First-principles data

amorphous InGaZnO4, O atom (bonded to 1 In and 2 Ga; 2.94 Å from the defect) at interstitial H (charge +1; as a hydroxyl; nearest metals Ga at 2.3 Å, In at 2.7 Å, In at 2.8 Å, Ga at 2.8 Å and In at 3.0 Å); HSE06 on r2SCAN geometries (remark: such values missed their lab check; a learned potential made the glass); ¹⁷O quadrupolar coupling constant C_Q 6.00 MHz